Computed values

Within rev-vdW-DF2, LaZrPb (P4/nmm) is found to have a density of states within about 0.4 eV of the Fermi energy of 1.219 states/eV per atom.